Computed values

wurtzite GaN (P6<sub>3</sub>mc), defect pair of an Al-for-Ga substitution and a Ga-site vacancy (Al<sub>Ga</sub>–V<sub>Ga</sub>), charge -2, spin 1/2, about C1 symmetry, nucleus: Al with 4 N at 1.80 to 1.92 Å, part of the defect, 3.88 Å from the atom with the most spin by PBEsol on HSE06 geometries => quadrupole coupling eQVzz/h of ²⁷Al -8.78 MHz, net spin on the atom (in its Voronoi cell) 0.000 electrons
Ga in place of one Pd atom 4.5 Å below the Pd(111) surface by BEEF-vdW on rescaled rev-vdW-DF2 geometries (remark: the same calculation in rev-vdW-DF2 missed its lab check on pure metals) => substitution energy (Ga taken from gaseous GaH3 minus 3/2 H2, Pd returned to solid Pd) -3.42 eV
adsorbed N<sub>2</sub> on the NH-terminated TiN(111) surface, with NH groups occupying all of the next N positions, coverage 1.08 per nm², intact by r²SCAN+rVV10 (remark: an idealized termination) => deformation energy of the surface 0.00 eV, deformation energy of the adsorbate 0.00 eV, interaction energy of the deformed adsorbate and surface -0.12 eV, nonlocal dispersion term of the adsorption energy -0.09 eV, zero-point energy change on adsorption 0.01 eV, highest harmonic wavenumber of the adsorbate 2398 cm-1
amorphous HfO2 with 6.7 OH per nm², reaction O-H* + HfCp(NMe2)3 → O-Hf(C5H5)(NMe2)2* + HNMe2 (HfCp(NMe2)3 = (cyclopentadienyl)tris(dimethylamido)hafnium) at a full inhibitor layer of pyrrole (bound by pyrrole + OH* → C4H4N* + H2O; 3.3 per nm²), 1.19 nm² cell, gas at 10 Pa by transition-state theory on ωB97M-V//r²SCAN+rVV10 (remark: not checked against measurements; one patch of a glass that a learned potential made; with estimated vibrations) => log10 of the rate constant of the reaction from the adsorbed state in s⁻¹ (250 °C) -10.1